Computed values

[PBEsol] Be2Hf in P6/mmm, neutral Be vacancy, 36-atom cell: near-Fermi-level density of states (DOS, window half-width ≈ 0.4 eV) = 0.555 states/eV per atom
[r²SCAN] Sc4GeC2Bi in P-6m2, P substituting for C, 1 in 8 (remark: doubtful: the cells may differ in a second way, such as a distortion that only some of them made, so their differences needn't come from the stated change): near-Fermi-level density of states (DOS, window half-width ≈ 0.4 eV) = 0.297 states/eV per atom
[r²SCAN] Ca3Al2Si2 in C2/m, Zn substituting for Al, 1 in 10: near-Fermi-level density of states (DOS, window half-width ≈ 0.4 eV) = 0.271 states/eV per atom
[HISS] Pd5YCaGe2 in P4/mmm, Al-on-Ge substitution, 1 in 8: near-Fermi-level density of states (DOS, window half-width ≈ 0.4 eV) = 0.365 states/eV per atom
[r2SCAN+D4] AlIn5N3As3 in Cm: near-Fermi-level density of states (DOS, window half-width ≈ 0.4 eV) = 0.047 states/eV per atom
[HSE06] Ag2Te2S in P-1, Se-on-Te substitution (next to 3 Ag and 1 Te), 1 in 12: near-Fermi-level density of states (DOS, window half-width ≈ 0.4 eV) = 0.343 states/eV per atom
[PBEsol] majindeite (Mo3Mg2O8), Si-on-Mg substitution (4-fold site), 1 in 4 (remark: doubtful: this method may have relaxed the cell to another structure than the given one): near-Fermi-level density of states (DOS, window half-width ≈ 0.4 eV) = 0.179 states/eV per atom
[HSEsol] AuPd2Si4 in R-3m: near-Fermi-level density of states (DOS, window half-width ≈ 0.4 eV) = 0.267 states/eV per atom
[mBEEF] In4CuIr in Fmmm: near-Fermi-level density of states (DOS, window half-width ≈ 0.4 eV) = 0.501 states/eV per atom
[HSE06] Co7Ti4Si6 in Im-3m, neutral Si vacancy, 34-atom cell: near-Fermi-level density of states (DOS, window half-width ≈ 0.4 eV) = 0.309 states/eV per atom
[r²SCAN] A15 Cr3Si: near-Fermi-level density of states (DOS, window half-width ≈ 0.4 eV) = 0.645 states/eV per atom
[r²SCAN] W2TaHfSi2 in Fmm2, neutral Hf vacancy, 36-atom cell: near-Fermi-level density of states (DOS, window half-width ≈ 0.4 eV) = 0.616 states/eV per atom
[r2SCAN+rVV10] phi-Al10Mn3: near-Fermi-level density of states (DOS, window half-width ≈ 0.4 eV) = 0.386 states/eV per atom, spin polarization near EF = -13.82 %, maximum local spin moment = 2.075 μ_B
[r²SCAN] LaPd4In2 in I4/mmm: near-Fermi-level density of states (DOS, window half-width ≈ 0.4 eV) = 0.407 states/eV per atom
[r²SCAN] SnSi3CGe3 in Pmm2, B-on-C substitution, 1 in 4: near-Fermi-level density of states (DOS, window half-width ≈ 0.4 eV) = 0.095 states/eV per atom
[optB88-vdW] BiZnCoLa2 in P4/mmm: near-Fermi-level density of states (DOS, window half-width ≈ 0.4 eV) = 0.439 states/eV per atom